Computed values

According to r2SCAN+U, Fe19 O48 Si12 (#2) has an energy above the convex hull of 41 meV atom⁻¹ and a calculated density of 4.13 g/cm^3.

According to DFT (r2SCAN), K2Hf2O5 (Pnna) has a B_0 of 96 GPa.

At the r2SCAN+rVV10 level, Bi1 Sr1 Zr1 (#129) shows an atomic volume of 30.3 Å³ per atom.

According to r2SCAN+rVV10, Cd1 Ga1 Sb1 Se1 (#160) has a ratio of bulk to shear moduli (K/G) of 2.23, a longitudinal wave speed c_L of 3.94 km s⁻¹, a v_t of 2.09 km s⁻¹, a v_m of 2.33 km s⁻¹, a T_D of 228 K and a minimum phonon thermal conductivity of 0.49 W m-1 K-1.